First-principles data

Si2N2O (amorphous, surface groups per nm²: 1.7 NH2, 3.4 OH, 3.4 NH), etch step (*NH)2(*O)Si(OH) + HF(g) + H2O(g) → (*NH)2SiF(OH) + *OH + H2O(g) (HF breaking the Si-O back bond, with H2O as the proton's relay), at the silicon atom that originally has 1.62 and 1.66 Å Si-O bonds and 1.70 and 1.73 Å Si-N bonds, losing the 1.66 Å bond, 1.18 nm² per cell by r2SCAN+rVV10 (remark: one patch of a glass that a learned potential made; one site of one small amorphous model; the surface is metastable, as it has a lower form) -> Si-F distance at the transition state (a bond that the reaction forms) 1.75 Å, transition-state O-H distance, shorter of the two bonds made 0.99 angstrom, transition-state O-H distance, longer of the two bonds made 1.29 angstrom, fluorine–hydrogen separation in the transition state for the bond that breaks 1.61 angstrom, oxygen–hydrogen separation in the transition state for the bond that breaks 1.18 angstrom, silicon–oxygen separation in the transition state for the bond that breaks 1.86 angstrom
α-quartz SiO2(0001) with 9.7 F per nm², etch step (*O)2SiF2 + HF(g) + H2O(g) → (*O)SiF3 + *OH + H2O(g) (HF breaking the Si-O back bond, with H2O as the proton's relay), 1.44 nm² cell by r2SCAN+rVV10 (remark: the saddle may be that of another motion) -> Si-F distance at the transition state (a bond that the reaction forms) 1.66 Å, transition-state O-H distance, shorter of the two bonds made 0.97 angstrom, transition-state O-H distance, longer of the two bonds made 1.09 angstrom, fluorine–hydrogen separation in the transition state for the bond that breaks 1.95 angstrom, oxygen–hydrogen separation in the transition state for the bond that breaks 1.37 angstrom, silicon–oxygen separation in the transition state for the bond that breaks 1.82 angstrom